Computed values

## Cu/Cu(111), single adatom at a B-type step with alternating Cu and Mg edge atoms
transition-state theory on RPBE with r2SCAN+rVV10's prefactor results
remark: the same calculation in r2SCAN+rVV10 missed its lab check on barriers; the adatom is metastable, as it's lower once it enters or rearranges the surface; the added element's arrangement is assumed; only a scale, as the barrier is under 3 kT
intralayer hop rate per path on the terrace, 100 °C: 1.4e+11 s⁻¹
intralayer hop rate per path on the terrace, 250 °C: 3.1e+11 s⁻¹
intralayer hop rate per path on the terrace, 400 °C: 4.7e+11 s⁻¹